Calculated properties

Formula & Case & Theory & Valence band maximum below the vacuum level [eV] \\
\hline
WMoSe4 & nanosheet, -1.6% biaxial strain in its plane & r²SCAN & 5.4 \\